Calculated properties

compound & case & theory & mean distance from N to 2 O neighbours (for the defect's N) [Å] & net spin moment [μB] \\
\hline
monoclinic gallium oxide & O-site N next to Ga-site Zn, charge +3, at a 4-fold site of Ga and a 3-fold site of O, C1 but nearly Cs symmetry & r2SCAN & 1.379 & 1 \\